Calculated properties

When LaPrZn6Si4 [P6/mmm] (+1.2% equibiaxial strain in (0001)) is calculated with r2SCAN meta-GGA, the DOS within ~0.4 eV of EF is 0.664 states/eV per atom, the spin polarization around the Fermi energy is 35.48 % and the largest single-site spin moment (m_max) is 2.360 Bohr magnetons.
We ran AM05 on Ti3Mo3Si5 [Cm] and found that its DOS within ~0.4 eV of EF is 0.632 states/eV per atom.
When ZrV5CN5 [P3m1] (under biaxial strain of +2% in the (0001) plane, other dimensions fixed) is calculated with GGA-PBEsol, the DOS within ~0.4 eV of EF is 0.500 states/eV per atom, the E_strained − E_unstrained is 15.69 meV/atom and the mean biaxial stress (tension positive) is 13.56 GPa.
When Ag2InGaTe4 [Ama2] is calculated with r2SCAN+D4, the DOS within ~0.4 eV of EF is 0.129 states/eV per atom.
We ran r2SCAN meta-GGA on HfTi4Nb2N7 [R3m] and found that its DOS within ~0.4 eV of EF is 0.399 states/eV per atom.
When Co2Pd3Ni3Ge8 [Pm] (+1.6% equibiaxial strain in (100)) is calculated with r2SCAN meta-GGA, the DOS within ~0.4 eV of EF is 0.352 states/eV per atom.
When RhCo3Ni4Al8 [P4/mmm] (under uniaxial strain of +1.2% in the [001] direction) is calculated with DFT-LDA, the DOS within ~0.4 eV of EF is 0.497 states/eV per atom, the E_strained − E_unstrained is 0.339 meV/atom and the longitudinal stress in uniaxial tension (+) or compression (−) is 0.954 GPa.
We ran r2SCAN+D3(BJ)-ATM on NaSbSTe [Pmm2] (at 2 GPa) (remark: doubtful) and found that its DOS within ~0.4 eV of EF is 0.174 states/eV per atom.
We ran GGA-PBE on TaNiSi2 [Pmm2] and found that its DOS within ~0.4 eV of EF is 0.419 states/eV per atom.
When In6GaP5As2 [I4mm] is calculated with WC (remark: doubtful: the average over energy may be far from the value at the Fermi level itself, and can even change the other way), the DOS within ~0.4 eV of EF is 0.441 states/eV per atom.
When Zr3Ti4N7 [C2/m] is calculated with r2SCAN+SOC, the DOS within ~0.4 eV of EF is 0.394 states/eV per atom.
When Zr3Si3P8 [P-6] is calculated with BLYP, the DOS within ~0.4 eV of EF is 0.329 states/eV per atom.
We ran r2SCAN meta-GGA on Ru2PtNiSi8 [R3m] and found that its DOS within ~0.4 eV of EF is 0.312 states/eV per atom.
When MnOTe [Imm2] (-1% equibiaxial strain in (001)) is calculated with GGA-PBE, the DOS within ~0.4 eV of EF is 0.372 states/eV per atom and the largest single-site spin moment (m_max) is 3.148 Bohr magnetons.
We ran GGA-PBEsol on Sr4MgTi3O10 [I-4m2] and found that its DOS within ~0.4 eV of EF is 0.289 states/eV per atom and its E − E(Cm) is 77.87 meV/atom.
When WTi3Se2Te6 [P3m1] is calculated with revPBE, the DOS within ~0.4 eV of EF is 0.564 states/eV per atom.
When ReMoO6 [P4/nmm] (-3% equibiaxial strain in (001)) is calculated with GGA-PBEsol (remark: doubtful), the DOS within ~0.4 eV of EF is 0.195 states/eV per atom.
When NaFeMnO4 [Imma] is calculated with GGA-PBEsol, the DOS within ~0.4 eV of EF is 0.345 states/eV per atom, the spin polarization around the Fermi energy is -9.62 % and the largest single-site spin moment (m_max) is 3.831 Bohr magnetons.
When RuTiV2O8 [Cm] (in the unit cell of HfTiV2O8) is calculated with GGA-PBEsol, the DOS within ~0.4 eV of EF is 0.329 states/eV per atom, the spin polarization around the Fermi energy is 26.87 % and the largest single-site spin moment (m_max) is 0.267 Bohr magnetons.
We ran rev-vdW-DF2 on PbGeCSi [P3m1] (at 6 GPa) and found that its DOS within ~0.4 eV of EF is 0.212 states/eV per atom.
We ran DFT-LDA on CdCuGa4O8 [F-43m] and found that its DOS within ~0.4 eV of EF is 0.225 states/eV per atom, its spin polarization around the Fermi energy is -92.94 % and its largest single-site spin moment (m_max) is 0.589 Bohr magnetons.
We ran DFT-LDA on Ta2WMoSe8 [Pmm2] (+2.4% equibiaxial strain in (010)) (remark: doubtful) and found that its DOS within ~0.4 eV of EF is 0.464 states/eV per atom.
We ran DFT-LDA on ZrTi2SnTe8 [C2/m] (under uniaxial strain of -0.75% in the [010] direction) and found that its DOS within ~0.4 eV of EF is 0.517 states/eV per atom.
When Hf2TiNb3N6 [P3m1] (uniaxial strain ∥ [11-20]: +3%, transverse dimensions constant) is calculated with GGA-PBEsol, the DOS within ~0.4 eV of EF is 0.405 states/eV per atom.